diamond (C), substitutional nickel impurity (Ni(C)), charge 0, spin 1, about C3v symmetry, nucleus: C with 4 C at 1.52 to 1.55 Å, 3.91 Å from the atom with the most spin, mean of 6 alike | r2SCAN on HSE06 geometries (remark: in a test radical the isotropic part was over 25% off the all-electron value) | isotropic ¹³C hyperfine coupling a 14.0 MHz | axial ¹³C hyperfine coupling b (A∥ = a + 2b) 1.89 MHz
3C-SiC (space group F-43m), Pt on Si's site, 3C polytype, charge -1, spin 3/2, about Td symmetry, nucleus: C with 4 Si at 1.87 to 1.90 Å, 4.77 Å from the atom with the most spin, mean of 12 alike | r2SCAN on HSE06 geometries (remark: in a test radical the isotropic part was over 25% off the all-electron value) | isotropic ¹³C hyperfine coupling a 8.27 MHz | axial ¹³C hyperfine coupling b (A∥ = a + 2b) 0.91 MHz